Relaxed structures from a DFT study of interstitial Zn in InAl3P4 (P-43m)

They can include metastable forms and reference structures, such as a clean host or a free molecule. Learned potentials proposed many of the starting structures, and made any amorphous part.

A periodic cell (Al18In6P24Zn, charge +2), relaxed in r2SCAN:
49
Lattice="-5.5794 -5.5794 5.5794 -5.5794 5.5794 5.5794 -5.5794 0 -11.1589" pbc="T T T"
P -7.05 1.423 -7.048
Al -8.358 -2.801 -5.695
In -5.498 0.042 -5.669
Al -8.372 2.77 -5.604
P -9.717 -4.175 -4.174
P -6.985 -1.451 -4.166
P -9.702 1.445 -4.158
P -12.606 4.105 -4.128
Al -11.249 -2.8 -2.815
Zn -8.369 -2.818 -2.816
Al -2.763 -0.018 -2.798
Al -8.349 0.077 -2.807
Al -11.144 2.771 -2.825
Al -5.559 2.77 -2.793
P -4.082 -1.46 -1.452
P -12.59 1.426 -1.5
P -7 1.446 -1.455
P -9.69 4.069 -1.462
P -6.99 -4.168 -1.447
P -9.715 -1.449 -1.446
In -11.207 0.047 0.05
In -5.551 -0.018 -0.011
Al -8.329 2.772 -0.008
Al -8.346 -2.801 0.08
P -12.59 -1.507 1.425
P -9.654 1.425 1.431
P -4.109 1.44 1.433
P -9.695 -4.157 1.462
P -7.002 -1.455 1.453
P -7.022 4.106 1.452
Al -5.564 -2.81 2.771
Al -13.931 -0.112 2.77
Al -8.333 -0.015 2.789
Al -2.792 -0.017 2.756
Al -11.038 2.777 2.782
Al -5.561 2.756 2.771
P -7.024 -4.127 4.102
P -9.675 -1.478 4.09
P -4.124 -1.459 4.089
P -7.015 1.443 4.112
In -5.644 5.479 5.478
Al -8.363 -2.814 5.562
In -11.063 -0.096 5.633
In -5.57 -0.017 5.551
Al -8.343 2.763 5.565
P -7.04 -1.455 6.994
P -9.684 1.451 7.021
Al -8.364 -0.019 8.341
P -9.677 -1.479 9.671

A periodic cell (Al18In6P24Zn), relaxed in r2SCAN:
49
Lattice="-5.5794 -5.5794 5.5794 -5.5794 5.5794 5.5794 -5.5794 0 -11.1589" pbc="T T T"
P -7.063 -1.445 -9.673
P -7.055 1.471 -7.026
Al -8.428 -2.736 -5.582
In -5.584 0.047 -5.578
Al -8.386 2.793 -5.561
P -9.762 -4.128 -4.127
P -7.033 -1.399 -4.123
P -9.741 1.483 -4.107
Al -11.214 -2.809 -2.828
Al -2.792 0.035 -2.768
Al -8.35 0.062 -2.818
Al -11.196 2.787 -2.765
Al -5.601 2.796 -2.778
Al -5.573 -2.729 -2.721
P -9.582 -1.586 -1.583
P -7.034 -4.13 -1.393
P -4.115 -1.402 -1.413
P -12.618 1.435 -1.427
P -7.061 1.484 -1.429
P -9.742 4.094 -1.416
In -10.976 -0.168 -0.187
Al -8.341 -2.811 0.047
In -5.599 0.035 0.021
In -0.039 -0.012 0.002
Al -8.39 2.791 0.04
Zn -12.49 1.31 1.348
P -12.602 -1.441 1.438
P -9.715 -4.108 1.473
P -7.045 -1.423 1.476
P -9.735 1.44 1.462
P -4.146 1.488 1.468
P -7.062 4.14 1.487
Al -5.599 -2.758 2.805
Al -8.387 0.012 2.816
Al -2.811 0.034 2.788
Al -5.607 2.807 2.811
Al -14.02 -0.01 2.858
P -7.044 -4.097 4.143
P -9.715 -1.449 4.139
P -4.155 -1.404 4.114
P -7.07 1.483 4.145
P -4.148 4.128 4.14
Al -8.386 -2.769 5.594
In -11.156 -0.013 5.618
In -5.609 0.031 5.586
Al -8.392 2.815 5.612
P -7.064 -1.418 7.04
P -9.725 1.477 7.063
Al -8.402 0.011 8.39

A periodic cell (Al18In6P24Zn, charge +1, atomic moments summing to 0.5 μB), relaxed in r2SCAN with forces of up to 0.14 eV/Å left:
49
Lattice="-5.5794 -5.5794 5.5794 -5.5794 5.5794 5.5794 -5.5794 0 -11.1589" pbc="T T T"
P -7.047 1.429 -7.064
Al -8.359 -2.798 -5.666
In -5.491 0.059 -5.67
Al -8.361 2.766 -5.606
P -9.732 -4.191 -4.188
P -6.973 -1.422 -4.183
P -9.705 1.451 -4.162
Al -11.215 -2.802 -2.813
Zn -8.363 -2.814 -2.815
Al -2.761 -0.021 -2.793
Al -8.349 0.071 -2.808
Al -11.145 2.768 -2.816
Al -5.555 2.77 -2.8
P -4.093 -1.458 -1.454
P -12.609 1.44 -1.499
P -6.996 1.452 -1.454
P -9.687 4.067 -1.468
P -9.729 -1.418 -1.434
Al -8.346 -2.796 0.047
In -5.55 -0.016 -0.008
Al -8.341 2.765 -0.009
In -11.213 0.067 0.052
P -12.591 -1.509 1.429
P -4.105 1.442 1.434
P -9.676 -4.141 1.46
P -7.001 -1.457 1.452
P -9.658 1.431 1.451
P -7.034 4.09 1.462
Al -5.563 -2.813 2.771
Al -13.93 -0.092 2.771
Al -8.333 -0.021 2.792
Al -2.792 -0.021 2.753
Al -11.07 2.778 2.779
Al -5.561 2.761 2.772
P -7.017 -4.14 4.101
P -9.664 -1.49 4.094
P -4.126 -1.458 4.09
P -12.554 1.395 4.146
P -7.018 1.443 4.109
In -5.634 5.462 5.487
Al -8.35 -2.817 5.561
In -11.076 -0.112 5.631
In -5.574 -0.017 5.551
Al -8.354 2.763 5.563
P -7.033 -1.458 6.998
P -9.688 1.439 7.02
P -7.04 4.088 7.033
Al -8.365 -0.021 8.336
P -9.669 -1.491 9.662

A periodic cell (Al18In6P24Zn, charge +2), relaxed in r2SCAN with forces of up to 0.16 eV/Å left:
49
Lattice="-5.5794 -5.5794 5.5794 -5.5794 5.5794 5.5794 -5.5794 0 -11.1589" pbc="T T T"
Al -8.316 -0.034 -8.388
P -9.637 -1.489 -7.055
P -6.979 1.423 -7.055
Al -8.327 -2.828 -5.601
In -11.075 -0.047 -5.592
In -5.548 -0.04 -5.609
Al -8.357 2.719 -5.639
In -11.131 5.535 -5.604
P -9.674 -4.16 -4.167
P -6.997 -1.487 -4.158
P -12.55 -1.472 -4.139
P -9.643 1.427 -4.131
P -12.57 4.092 -4.141
Al -11.117 -2.84 -2.823
Al -5.527 -2.731 -2.812
Al -13.895 -0.04 -2.807
Al -8.314 -0.037 -2.822
Al -2.738 -0.037 -2.789
Al -5.529 2.64 -2.809
Al -11.12 2.753 -2.827
P -15.232 -1.474 -1.47
P -9.616 -1.537 -1.503
P -4.057 -1.491 -1.46
P -12.58 1.434 -1.489
P -6.994 1.387 -1.451
P -9.678 4.067 -1.463
In -11.099 -0.052 -0.17
Al -8.301 2.769 -0.05
Al -8.333 -2.807 0.026
In -5.504 -0.041 -0.009
P -9.639 -4.196 1.42
P -12.55 -1.485 1.448
P -6.956 -1.506 1.433
P -4.073 1.423 1.439
P -9.655 1.389 1.457
P -7.012 4.044 1.475
Al -5.516 -2.823 2.8
Zn -11.111 -0.061 2.809
Al -14.011 -0.042 2.763
Al -8.2 -0.035 2.787
Al -5.507 2.74 2.794
P -6.993 -4.151 4.104
P -9.662 -1.497 4.091
P -12.56 1.398 4.087
P -6.953 1.424 4.138
Al -8.272 -2.852 5.614
Al -8.309 2.753 5.568
In -11.113 -0.051 5.723
P -9.636 1.437 7.039

A periodic cell (Al18In6P24Zn, charge +1, atomic moments summing to 0.4 μB), relaxed in r2SCAN:
49
Lattice="-5.5794 -5.5794 5.5794 -5.5794 5.5794 5.5794 -5.5794 0 -11.1589" pbc="T T T"
P -7.031 1.432 -7.049
Al -8.368 -2.706 -5.582
In -5.564 0.004 -5.584
Al -8.367 2.718 -5.581
P -9.72 -4.116 -4.135
P -7.01 -1.444 -4.121
P -9.705 1.428 -4.119
Al -11.206 -2.753 -2.77
Al -5.565 -2.779 -2.784
Al -8.348 -0.004 -2.795
Al -2.793 -0.004 -2.799
Al -5.527 2.74 -2.758
Al -11.107 2.825 -2.816
P -7.013 -4.109 -1.455
P -9.667 -1.494 -1.488
P -4.121 -1.445 -1.456
P -12.595 1.464 -1.454
P -7.036 1.457 -1.459
P -9.686 4.124 -1.449
Al -8.345 -2.797 0.008
Zn -13.947 -0.013 -0.001
In -11.01 -0.004 -0.004
In -5.576 0.01 -0.004
In -0.146 -0.009 -0.009
Al -8.344 2.793 0.003
P -9.685 -4.13 1.443
P -7.033 -1.443 1.448
P -12.588 -1.465 1.45
P -9.671 1.487 1.48
P -4.122 1.457 1.455
P -7.031 4.127 1.452
Al -5.593 -2.779 2.779
Al -13.936 0.008 2.843
Al -8.362 -0.003 2.793
Al -2.808 -0.003 2.789
Al -5.628 2.742 2.754
P -7.067 -4.091 4.095
P -9.702 -1.452 4.121
P -4.146 -1.445 4.115
P -7.052 1.453 4.132
P -4.142 4.113 4.122
Al -8.393 -2.787 5.574
In -11.159 -0.006 5.575
In -5.596 0.001 5.574
Al -8.392 2.783 5.569
P -7.05 -1.456 7.024
P -9.726 1.469 7.029
P -7.07 4.087 7.063
Al -8.38 0.01 8.307

A periodic cell (Al18In6P24Zn, charge +1, atomic moments summing to 0.4 μB), relaxed in r2SCAN with forces of up to 0.21 eV/Å left:
49
Lattice="-5.5794 -5.5794 5.5794 -5.5794 5.5794 5.5794 -5.5794 0 -11.1589" pbc="T T T"
P -7.009 1.496 -7.044
Al -8.286 -2.739 -5.592
In -5.551 0.038 -5.59
Al -8.333 2.833 -5.596
P -9.686 -4.106 -4.138
P -7.019 -1.393 -4.128
P -9.67 1.533 -4.122
Al -5.579 -2.757 -2.812
Al -11.141 -2.735 -2.75
Al -2.815 -0.017 -2.85
Al -8.351 0.052 -2.801
Al -11.143 2.835 -2.788
P -7.033 -4.088 -1.478
P -9.675 -1.4 -1.471
P -4.137 -1.42 -1.479
P -12.592 1.49 -1.471
P -7.026 1.507 -1.479
P -9.693 4.162 -1.463
Al -8.361 -2.756 -0.021
In -11.14 0.035 -0.012
In -5.588 0.04 -0.042
Al -8.364 2.823 -0.019
P -9.682 -4.089 1.44
P -12.585 -1.423 1.434
P -7.046 -1.395 1.423
P -9.703 1.5 1.432
P -4.134 1.491 1.419
P -7.022 4.16 1.416
P -1.477 -1.45 1.463
Al -5.583 -2.735 2.7
Al -2.75 0.101 2.736
Al -5.577 2.832 2.746
Al -11.141 -2.758 2.769
Al -13.895 -0.016 2.806
Al -8.376 0.051 2.758
P -7.037 -4.104 4.102
P -9.7 -1.399 4.087
P -4.105 -1.388 4.094
P -7.052 1.529 4.08
Zn -5.536 -2.795 5.534
In -11.161 0.038 5.547
Al -8.387 2.837 5.549
Al -8.425 -2.737 5.554
In -5.567 0.188 5.554
In -5.572 5.467 5.558
P -7.021 -1.386 7.006
P -9.705 1.499 7
Al -8.389 0.091 8.371
P -9.665 -1.452 9.654

A periodic cell (Al36In12P48Zn, charge +2), relaxed in r2SCAN:
97
Lattice="5.5794 11.1589 5.5794 5.5794 5.5794 -11.1589 -5.5794 11.1589 -5.5794" pbc="T T T"
Zn 2.783 19.527 -13.95
P 1.438 15.265 -12.598
In -0.004 11.166 -11.161
Al 2.788 13.932 -11.159
In -0.008 16.742 -11.158
Al 2.792 19.529 -11.056
P 4.106 9.724 -9.722
P 1.455 12.617 -9.702
P -1.456 15.285 -9.711
P 4.107 15.278 -9.698
P 1.442 18.18 -9.682
P 4.141 20.879 -9.686
Al 5.476 8.373 -8.371
Al 2.77 11.156 -8.37
Al -0.002 13.952 -8.387
Al 5.582 13.963 -8.362
Al 2.794 16.737 -8.354
Al 0.004 19.535 -8.357
Al 5.581 19.529 -8.351
Al 2.789 22.314 -8.35
Al 5.576 25.09 -8.369
P -1.447 12.607 -7.059
P 4.11 12.626 -7.058
P 4.098 7.027 -7.026
P 1.448 9.705 -7.036
P 7.003 9.737 -7.002
P 1.458 15.265 -7.038
P 7.032 15.29 -7.03
P 4.119 18.197 -7.036
P 1.452 20.863 -7.027
P 7.03 20.867 -7.031
P 4.115 23.779 -7.035
Al -2.792 13.952 -5.68
In 0.078 16.826 -5.657
In -0.002 5.587 -5.583
Al 2.77 8.372 -5.58
In 0.001 11.163 -5.587
Al 2.801 13.956 -5.574
Al 8.362 13.961 -5.576
In 5.578 16.748 -5.578
Al 2.797 19.535 -5.58
Al 8.349 19.53 -5.579
In 5.499 11.247 -5.5
P -4.154 12.586 -4.153
P -1.424 15.315 -4.154
P 1.457 7.037 -4.124
P -1.439 9.686 -4.142
P 4.12 9.685 -4.121
P 1.476 12.6 -4.136
P 7.052 12.624 -4.109
P 4.132 15.284 -4.127
P 9.697 15.281 -4.106
P 1.47 18.203 -4.106
P 7.033 18.198 -4.121
P 4.128 20.863 -4.13
Al 2.789 5.576 -2.808
Al 0 8.353 -2.79
Al -2.79 11.055 -2.79
Al 2.804 11.157 -2.784
Al 0.102 13.95 -2.787
Al 5.579 13.956 -2.782
Al 2.808 16.735 -2.79
Al 8.347 16.735 -2.789
Al 0.003 19.541 -2.796
Al 5.576 19.53 -2.794
Al 2.79 22.315 -2.811
P 1.438 4.143 -1.473
P -1.465 7.036 -1.465
P 4.1 7.047 -1.468
P 1.46 9.698 -1.471
P 4.123 12.618 -1.46
P 7.029 15.284 -1.451
P 4.124 18.199 -1.463
P 1.473 20.86 -1.462
P -1.428 12.586 -1.427
P 1.473 15.299 -1.439
P -1.444 18.219 -1.443
In -0.007 5.593 -0.008
Al 2.796 8.383 0.004
In 5.581 11.169 -0.002
Al 2.807 13.95 0.002
Al 8.365 13.951 -0.002
In 0.004 16.748 0.004
Al 2.789 19.511 -0.002
In 0.081 11.089 0.082
P 1.443 7.057 1.443
P 4.129 9.711 1.452
P 1.469 12.634 1.469
P 7.037 12.619 1.454
P 4.128 15.288 1.451
P 1.46 18.193 1.461
Al 2.791 5.679 2.792
Al 2.791 11.151 2.791
Al 5.58 13.95 2.771
Al 2.787 16.727 2.788
P 4.109 12.64 4.109
In 5.495 11.088 5.495

A periodic cell (Al36In12P48Zn), relaxed in r2SCAN:
97
Lattice="5.5794 11.1589 5.5794 5.5794 5.5794 -11.1589 -5.5794 11.1589 -5.5794" pbc="T T T"
P 1.403 18.195 -15.264
Al 2.739 16.716 -13.893
P 1.438 15.234 -12.585
P 4.104 18.207 -12.557
P 4.12 23.785 -12.609
Al -2.793 13.944 -11.152
In 5.573 22.331 -11.15
Al 2.8 13.924 -11.145
In 0.011 16.727 -11.143
In 5.578 16.74 -11.138
Al 2.779 19.534 -11.119
P 4.152 9.699 -9.744
P 1.462 12.601 -9.696
P 7.03 12.62 -9.704
P -1.448 15.271 -9.703
P 4.115 15.279 -9.7
P 1.446 18.193 -9.684
P 4.126 20.872 -9.691
Al 5.556 8.367 -8.362
Al 2.843 11.153 -8.425
Al 8.361 11.182 -8.358
Al 0.004 13.935 -8.371
Al 5.572 13.942 -8.379
Al 2.78 16.728 -8.364
Al 5.581 19.527 -8.369
Al 2.785 22.312 -8.36
Al 5.57 25.085 -8.365
P 1.596 9.563 -7.17
P 4.136 7 -7.035
P 7.034 9.697 -7.034
P -1.435 12.588 -7.037
P 4.12 12.607 -7.049
P 1.448 15.274 -7.026
P 7.036 15.261 -7.045
P 4.119 18.19 -7.046
P 1.451 20.854 -7.033
P 7.038 20.861 -7.036
P 4.11 23.77 -7.029
In 0.183 10.976 -5.766
In 0.003 5.582 -5.584
Al 2.839 8.312 -5.567
Al -2.781 8.362 -5.582
In 5.583 11.156 -5.585
Al 2.793 13.932 -5.583
Al 8.365 13.941 -5.571
Al -2.828 13.985 -5.577
In 5.576 16.717 -5.605
In 11.137 16.737 -5.58
In 0.002 16.761 -5.58
Al 2.79 19.517 -5.584
Al 8.375 19.518 -5.592
In 5.58 22.317 -5.582
P -1.431 9.707 -4.151
Zn -1.323 12.466 -4.241
P 7.053 18.152 -4.156
P 1.461 7.035 -4.124
P 4.128 9.694 -4.131
P 1.454 12.588 -4.144
P 7.033 12.608 -4.117
P -1.461 15.342 -4.111
P 4.124 15.272 -4.133
P 9.707 15.264 -4.122
P 1.466 18.198 -4.114
P 4.134 20.845 -4.133
Al 2.802 5.576 -2.805
Al 0.001 8.367 -2.796
Al 5.569 8.361 -2.782
Al 2.794 11.147 -2.797
Al 5.574 13.94 -2.791
Al 2.805 16.736 -2.796
Al 8.375 16.713 -2.79
Al 0.004 19.527 -2.783
Al 5.588 19.47 -2.849
Al 2.801 22.3 -2.795
Al 0.007 13.992 -2.741
P 1.455 4.129 -1.492
P -1.457 7.038 -1.465
P 4.107 7.039 -1.457
P 1.448 9.708 -1.457
P 4.113 12.613 -1.46
P 7.029 15.272 -1.454
P 4.132 18.199 -1.47
P 1.482 15.304 -1.432
P 1.459 20.864 -1.447
In 0.021 5.587 -0.022
Al 2.782 8.371 0.001
In 5.577 11.157 -0.002
Al 2.798 13.942 0.009
P 4.13 9.694 1.451
P 1.465 12.616 1.465
P 7.041 12.604 1.461
P 4.131 15.28 1.452
P 1.464 18.196 1.46
Al 2.79 11.141 2.785
Al 5.579 13.938 2.778
Al 2.794 16.732 2.787
P 4.118 12.611 4.103

A periodic cell (Al36In12P48Zn, charge +1, atomic moments summing to 0.4 μB), relaxed in r2SCAN:
97
Lattice="5.5794 11.1589 5.5794 5.5794 5.5794 -11.1589 -5.5794 11.1589 -5.5794" pbc="T T T"
Zn 2.785 19.537 -13.951
P 1.439 15.271 -12.6
In 0 11.171 -11.164
Al 2.792 13.942 -11.157
In -0.005 16.751 -11.153
Al 2.786 19.536 -11.068
P 4.106 9.723 -9.717
P 1.458 12.619 -9.707
P -1.455 15.288 -9.706
P 4.116 15.28 -9.697
P 1.445 18.192 -9.675
P 4.135 20.885 -9.684
Al 0 8.376 -8.371
Al 5.492 8.377 -8.366
Al 2.777 11.164 -8.368
Al 0.006 13.955 -8.385
Al 5.575 13.958 -8.356
Al 2.8 16.74 -8.364
Al 5.58 19.533 -8.357
Al 2.782 22.324 -8.354
Al 5.574 25.1 -8.37
P -1.447 12.615 -7.061
P 1.471 15.276 -7.054
P 4.097 7.034 -7.026
P 1.454 9.708 -7.034
P 7 9.746 -6.998
P 4.106 12.629 -7.047
P 7.032 15.295 -7.034
P 4.117 18.205 -7.038
P 1.452 20.869 -7.029
P 7.035 20.87 -7.035
P 4.115 23.784 -7.036
Al -2.787 13.957 -5.665
In 0.079 16.812 -5.66
Al 2.786 2.796 -5.578
In -0.006 5.591 -5.579
Al 2.774 8.375 -5.572
In 0.004 11.171 -5.585
Al 2.8 13.964 -5.582
Al 8.35 13.957 -5.574
In 5.577 16.753 -5.58
Al 2.799 19.545 -5.58
Al 8.355 19.531 -5.58
In 5.499 11.232 -5.499
P -4.154 12.587 -4.155
P -1.419 15.323 -4.159
P 1.452 7.04 -4.121
P -1.442 9.692 -4.141
P 4.105 9.697 -4.108
P 1.483 12.612 -4.135
P 7.036 12.631 -4.103
P 4.13 15.29 -4.128
P 9.688 15.277 -4.114
P 1.476 18.211 -4.122
P 7.035 18.201 -4.12
P 4.133 20.872 -4.128
Al -2.791 5.58 -2.791
Al 2.791 5.585 -2.802
Al 0.001 8.363 -2.787
Al 5.576 8.384 -2.778
Al -2.789 11.07 -2.788
Al 2.794 11.16 -2.777
Al 0.091 13.956 -2.792
Al 5.578 13.966 -2.78
Al 2.804 16.745 -2.797
Al 8.353 16.737 -2.79
Al 0.005 19.536 -2.808
Al 2.79 22.317 -2.805
P 1.441 4.143 -1.474
P -1.46 7.042 -1.46
P 4.111 7.051 -1.473
P 1.461 9.7 -1.462
P 4.121 12.625 -1.462
P 4.122 18.205 -1.464
P 1.465 20.856 -1.471
P -1.426 12.592 -1.426
P 1.475 15.305 -1.445
P 7.031 15.293 -1.446
P -1.449 18.228 -1.449
In -0.002 5.593 -0.002
Al 2.802 8.378 -0.003
In 5.579 11.173 -0.002
Al 2.802 13.953 0.001
In -0.001 16.752 -0.001
Al 2.787 19.521 -0.005
In 0.064 11.1 0.066
P 1.445 7.064 1.447
P 4.125 9.716 1.452
P 1.464 12.637 1.464
P 7.038 12.621 1.456
P 4.123 15.291 1.455
P 1.456 18.199 1.457
Al 2.791 5.666 2.79
Al 2.789 11.162 2.789
Al 5.578 13.951 2.776
P 4.113 12.634 4.114
In 5.511 11.091 5.512

A periodic cell (Al18In6P24Zn), relaxed in r2SCAN:
49
Lattice="-5.5794 -5.5794 5.5794 -5.5794 5.5794 5.5794 -5.5794 0 -11.1589" pbc="T T T"
P -7.039 1.442 -7.042
Al -8.367 -2.727 -5.584
In -5.563 0 -5.598
Al -8.367 2.756 -5.581
P -9.751 -4.072 -4.117
P -7.014 -1.441 -4.125
P -9.696 1.439 -4.127
Al -5.566 -2.774 -2.784
Al -11.221 -2.72 -2.756
Al -8.361 -0.009 -2.798
Al -2.773 -0.008 -2.798
Al -11.093 2.856 -2.831
Al -5.512 2.704 -2.741
P -7.014 -4.11 -1.463
P -9.677 -1.482 -1.47
P -4.112 -1.451 -1.46
P -12.562 1.506 -1.475
P -9.664 4.148 -1.472
P -7.042 1.437 -1.449
Al -8.348 -2.804 0.005
Zn -13.943 -0.017 -0.001
In -11.044 0.001 0.004
In -5.574 -0.003 -0.005
In -0.109 0 -0.014
Al -8.352 2.791 -0.007
P -9.672 -4.149 1.446
P -7.042 -1.447 1.449
P -4.12 1.439 1.446
P -7.032 4.109 1.44
P -12.549 -1.501 1.477
P -9.68 1.495 1.48
Al -5.643 2.706 2.737
Al -5.595 -2.773 2.779
Al -13.928 0.018 2.786
Al -8.382 -0.007 2.793
Al -2.797 -0.007 2.792
P -7.059 -4.085 4.098
P -9.7 -1.471 4.133
P -4.143 -1.441 4.117
P -7.067 1.435 4.131
P -4.182 4.077 4.096
Al -8.384 -2.788 5.585
In -11.158 -0.004 5.574
In -5.595 -0.001 5.587
Al -8.392 2.777 5.573
P -7.071 -1.43 7.046
P -9.729 1.469 7.039
P -7.06 4.101 7.044
Al -8.389 0.018 8.364

A periodic cell (Al18In6P24Zn), relaxed in r2SCAN with forces of up to 0.26 eV/Å left:
49
Lattice="-5.5794 -5.5794 5.5794 -5.5794 5.5794 5.5794 -5.5794 0 -11.1589" pbc="T T T"
P -7.104 1.514 -7.075
Al -8.369 -2.709 -5.585
In -5.646 0.065 -5.643
Al -8.415 2.84 -5.594
In -11.042 -5.471 -5.42
P -9.751 1.503 -4.156
P -7.044 -1.38 -4.131
P -9.67 -3.97 -4.04
Zn -3.106 0.258 -3.067
Al -5.606 -2.753 -2.81
Al -11.218 -2.695 -2.772
Al -8.407 0.079 -2.825
Al -11.186 2.827 -2.791
P -4.158 -1.412 -1.475
P -9.746 -1.345 -1.488
P -12.65 1.505 -1.455
P -7.083 1.511 -1.466
P -9.735 4.176 -1.464
P -7.042 -4.068 -1.439
Al -8.409 -2.687 -0.066
In -5.629 0.028 -0.027
In -11.197 0.062 0.005
Al -8.424 2.82 -0.001
P -9.896 -3.895 1.287
P -12.701 -1.362 1.438
P -7.061 -1.438 1.438
P -4.15 1.45 1.426
P -7.081 4.167 1.441
P -1.482 -1.41 1.468
P -9.731 1.481 1.464
Al -5.619 -2.781 2.786
Al -11.263 -2.691 2.771
Al -8.401 -0.013 2.786
Al -2.834 0.02 2.78
Al -13.971 0.079 2.821
Al -5.588 2.768 2.761
Al -7.225 4.486 3.944
P -7.064 -4.141 4.125
P -9.754 -1.442 4.12
P -4.158 -1.438 4.108
P -7.079 1.439 4.106
Al -8.41 -2.779 5.563
In -11.178 0.026 5.586
In -5.617 0.003 5.562
Al -8.409 2.783 5.601
P -7.091 -1.421 7.017
P -9.736 1.461 7.055
Al -8.393 0.025 8.38
P -9.747 -1.404 9.7

A periodic cell (Al18In6P24Zn, charge +1, atomic moments summing to 0.4 μB), relaxed in r2SCAN:
49
Lattice="-5.5794 -5.5794 5.5794 -5.5794 5.5794 5.5794 -5.5794 0 -11.1589" pbc="T T T"
P -6.998 -1.413 -9.68
P -7.046 1.457 -7.055
Al -8.381 -2.804 -5.626
In -5.588 0.004 -5.62
Al -8.386 2.778 -5.608
P -7.081 -1.427 -4.187
P -9.724 1.446 -4.161
P -9.694 -4.126 -4.147
Al -5.646 -2.743 -2.886
Al -11.162 -2.811 -2.815
Al -8.396 0.006 -2.82
Al -2.834 0.016 -2.779
Al -11.152 2.775 -2.804
Al -5.598 2.779 -2.823
P -7.02 -4.169 -1.481
P -9.703 -1.475 -1.492
P -4.143 -1.473 -1.464
P -12.626 1.441 -1.495
P -7.047 1.443 -1.48
P -9.71 4.114 -1.472
In -11.198 -0.052 -0.051
Al -8.384 -2.823 -0.049
In -5.595 0.004 -0.026
Al -8.421 2.736 -0.04
P -9.712 -4.133 1.428
P -12.636 -1.479 1.426
P -7.008 -1.526 1.383
P -9.741 1.404 1.42
P -4.141 1.442 1.429
P -7.168 3.989 1.553
Al -8.3 -0.084 2.675
Al -13.961 -0.03 2.747
Al -5.576 -2.825 2.756
Al -2.802 0.012 2.782
Al -5.572 2.742 2.805
P -7.038 -4.135 4.101
P -4.13 -1.477 4.076
P -9.73 -1.444 4.113
P -7.044 1.412 4.125
P -4.135 4.117 4.095
Zn -9.792 1.302 4.229
Al -8.375 -2.802 5.56
In -5.575 -0.054 5.571
Al -8.291 2.859 5.627
In -11.363 -0.187 5.723
P -7.037 -1.487 7.013
P -9.719 1.411 6.971
Al -8.364 -0.031 8.332
In -11.142 0.008 11.133

A periodic cell (Al18In6P24Zn, charge +1, atomic moments summing to 0.4 μB), relaxed in r2SCAN:
49
Lattice="-5.5794 -5.5794 5.5794 -5.5794 5.5794 5.5794 -5.5794 0 -11.1589" pbc="T T T"
P -7.059 1.463 -7.042
Al -8.416 -2.807 -5.599
In -5.613 -0.012 -5.614
Al -8.395 2.824 -5.624
P -9.792 1.526 -4.205
P -9.735 -4.132 -4.142
P -7.061 -1.466 -4.139
P -4.212 1.388 -4.069
Al -8.484 0.129 -2.896
Al -11.19 -2.804 -2.827
Al -2.798 -0.02 -2.779
Al -11.216 2.824 -2.812
Al -5.62 2.812 -2.788
Zn -7.139 -1.566 -1.564
P -7.053 -4.136 -1.468
P -9.722 -1.468 -1.48
P -4.145 -1.478 -1.469
P -12.636 1.467 -1.474
P -7.069 1.459 -1.479
P -9.733 4.124 -1.478
In -11.206 -0.014 -0.04
In -5.544 0.049 0.043
In -0.025 -0.004 -0.018
Al -8.379 2.815 -0.034
Al -8.482 -2.884 0.114
P -12.639 -1.455 1.434
P -7.052 -1.48 1.445
P -1.5 -1.433 1.431
P -9.66 1.382 1.366
P -7.06 4.132 1.436
P -4.123 1.498 1.47
Al -11.048 2.691 2.677
Al -5.59 -2.81 2.785
Al -13.986 -0.004 2.758
Al -8.371 -0.023 2.783
Al -2.811 0.011 2.783
Al -5.612 2.808 2.783
P -7.059 -4.126 4.117
P -9.722 -1.454 4.108
P -4.142 -1.453 4.104
P -7.063 1.457 4.098
In -5.619 -0.011 5.535
Al -8.376 -2.776 5.563
In -11.155 -0.008 5.583
Al -8.388 2.775 5.572
P -7.052 -1.441 7.021
P -9.718 1.456 7.024
Al -8.389 0.01 8.351
P -9.729 -1.434 9.673

A periodic cell (Al18In6P24Zn, charge +2), relaxed in HSE06:
49
Lattice="-5.5794 -5.5794 5.5794 -5.5794 5.5794 5.5794 -5.5794 0 -11.1589" pbc="T T T"
P -7.055 1.425 -7.048
Al -8.356 -2.804 -5.694
In -5.492 0.052 -5.673
Al -8.373 2.77 -5.601
P -9.725 -4.182 -4.18
P -6.98 -1.44 -4.175
P -9.704 1.438 -4.161
P -12.606 4.101 -4.124
Al -11.248 -2.805 -2.815
Zn -8.364 -2.815 -2.814
Al -2.76 -0.019 -2.794
Al -8.35 0.078 -2.806
Al -11.142 2.767 -2.826
Al -5.559 2.768 -2.79
P -4.085 -1.462 -1.454
P -12.594 1.426 -1.507
P -6.998 1.441 -1.453
P -9.691 4.07 -1.466
P -9.724 -1.442 -1.439
In -5.549 -0.021 -0.01
Al -8.332 2.768 -0.012
Al -8.347 -2.803 0.08
In -11.211 0.055 0.054
P -12.589 -1.508 1.429
P -9.651 1.427 1.437
P -4.113 1.443 1.436
P -7.03 4.101 1.45
P -9.69 -4.155 1.469
P -7.001 -1.458 1.451
Al -5.562 -2.807 2.771
Al -13.93 -0.109 2.77
Al -8.331 -0.017 2.79
Al -2.793 -0.016 2.752
Al -11.041 2.776 2.78
Al -5.563 2.762 2.771
P -7.026 -4.119 4.101
P -9.675 -1.479 4.089
P -4.12 -1.459 4.091
P -12.562 1.402 4.141
P -7.013 1.444 4.107
In -5.573 -0.02 5.549
In -5.648 5.477 5.474
Al -8.365 -2.814 5.563
In -11.059 -0.1 5.64
Al -8.338 2.766 5.562
P -7.038 -1.46 6.997
P -9.681 1.46 7.02
Al -8.367 -0.019 8.335
P -9.674 -1.48 9.671
